- Bi₂Ge₃O₉ (P6₃/m): r2SCAN with independent particles and HSE06's gap, where absorption reaches 1 per μm (remark: 0.68 eV above the gap) photon energy at which absorption reaches 1 per μm 5.36 eV
- alpha-copper(II) orthovanadate (P1̄): r2SCAN+U with independent particles and r2SCAN+U's gap, where absorption reaches 1 per μm photon energy at which absorption reaches 1 per μm 1.86 eV
- HgMgTe₂ (I4̄2d): r2SCAN+rVV10 with independent particles and HSE06's gap, where absorption reaches 1 per μm photon energy at which absorption reaches 1 per μm 1.67 eV
- O₆PbTi₂ (Pbcn), gap: HSE06, wavelength: 589, thickness: 500: r2SCAN with independent particles and HSE06's gap, where absorption reaches 1 per μm (remark: by direct transitions alone, 0.18 eV above the indirect gap) photon energy at which absorption reaches 1 per μm 3.60 eV
- Cs₂LiNbSe₄ (Fddd): r2SCAN+rVV10 with independent particles and HSE06's gap, where absorption reaches 1 per μm photon energy at which absorption reaches 1 per μm 2.94 eV
- orthorhombic lanthanum indate: r2SCAN+rVV10 with independent particles and HSE06's gap, where absorption reaches 1 per μm (remark: 0.45 eV above the gap) photon energy at which absorption reaches 1 per μm 4.84 eV
- O₆Sc₃V (R3̄): r2SCAN+U with independent particles and r2SCAN+U's gap, where absorption reaches 1 per μm (remark: by direct transitions alone, 0.21 eV above the indirect gap) photon energy at which absorption reaches 1 per μm 1.60 eV
- alpha-BaZn2As2 (Pnma): r2SCAN+rVV10 with independent particles and HSE06's gap, where absorption reaches 1 per μm (remark: 0.72 eV above the gap) photon energy at which absorption reaches 1 per μm 1.45 eV